First-principles data

optB86b-vdW gives Al7Ge6Si3Te8 (R3m) a mean atomic volume of 27.9 Å^3/atom.

r²SCAN gives orthorhombic PdPtSe2 (Pmna) a mean atomic volume of 21.8 Å^3/atom.

r²SCAN predicts that orthorhombic Ca2Pd4Zn3 (Cmce) has a mean atomic volume of 17.7 Å^3/atom.

r²SCAN+rVV10 gives rhombohedral (SF6)(F2) (R-3) a mean atomic volume of 13.6 Å^3/atom.

r²SCAN predicts that Hf2NiGe2PS (P4/nmm) has a mean atomic volume of 15.9 Å^3/atom.

HSE predicts that rhombohedral ordered Ga0.5Al1.5O3 (R-3) has a mean atomic volume of 8.8 Å^3/atom.

r²SCAN+rVV10 predicts that HgSCl (C2/m) has a mean atomic volume of 22.9 Å^3/atom.

r²SCAN+rVV10 gives PbSnCl2F4 (Cm) a mean atomic volume of 19.0 Å^3/atom.

r²SCAN+rVV10 gives tetragonal NaLa2CoZnB (P4/nmm) a mean atomic volume of 23.4 Å^3/atom.

optB86b-vdW predicts that trigonal ruthenium(II) bromide (P-3m1) has a mean atomic volume of 22.8 Å^3/atom.

r²SCANh gives tetragonal Tl4Sr8PdNb10WO40 (P4/m) a mean atomic volume of 14.4 Å^3/atom.

r²SCAN gives trigonal B2CN2 (P3m1) a mean atomic volume of 5.8 Å^3/atom.